{"formula": "Au2Sn3In", "sg": "P-6m2, No. 187", "xc": "SevenNet-l3i5 (machine-learned potential)", "lowest ω_opt(Γ) (< 0 if imaginary) [1/cm]": 11.47}
{"formula": "2H-YCuO2", "sg": "P6_3/mmc, No. 194", "case": "-0.8% uniaxial strain along [0001]", "xc": "MS-B86bl", "strain energy [meV per atom]": 1.714, "uniaxial stress (tension positive) [GPa]": -1.489}